| Crystal | Case | Method | Isotropic ¹¹B hyperfine coupling a [MHz] | Axial ¹¹B hyperfine coupling b (A∥ = a + 2b) [MHz] | Quadrupole coupling eQVzz/h of ¹¹B [MHz] | Net spin on the atom (in its Voronoi cell) [electrons] |
|---|---|---|---|---|---|---|
| c-BN | vacancy-C pair (V(N)–C(B)), charge +1, spin 1/2, about C3v symmetry, nucleus: B with 4 N at 1.56 Å, 3.7 Å from the atom with the most spin, mean of 3 alike | PBEsol on HSE06 geometries | 3.37 | 0.61 | 0.11 | 0.002 |